First-principles data

Within GGA-PBEsol, CuBO2 (space group P21/c) is found to have a formation energy from the elements of -1.57 eV per atom.